Calculated properties

When Nd₂InNO₃ (I4mm) is calculated with PBEsol, the magnetic moment is 0.86 μB/atom.
When HfTi2Cr2N5 (R-3m) is calculated with BEEF-vdW (remark: not the ground state), the magnetic moment is 0.43 μB/atom.
When L12 PtNi₃ is calculated with WC, the magnetic moment is 0.56 μB/atom. Experiment gives it a saturation moment per atom of 0.415 μB (Cu3Au type, 0 K, ordered state).
When CoCuO₄ (I4₁md) (at 16 GPa) is calculated with LDA, the magnetic moment is 0.24 μB/atom.